{"compound": "2H-copper(I) gallium oxide", "method": "GGA-PBEsol", "theoretical band gap Eg [eV]": 1.0, "experiment": "CuGaO2 (phase not stated): optical gap 3.6 eV (direct absorption edge, at F and L points)"}
{"compound": "ordered Mg0.25Hg0.375Zn0.375S", "space_group": "No. 156", "system": "(0001) biaxial strain, ε = -1%", "method": "HSE06@PBE", "theoretical band gap Eg [eV]": 1.2}
{"compound": "ordered K0.5Li0.5TaO3", "space_group": "No. 155", "method": "HSE06@PBE", "theoretical band gap Eg [eV]": 4.4}
{"compound": "GaAl2P2As", "space_group": "Imm2", "method": "HSE06@PBE", "theoretical band gap Eg [eV]": 2.1}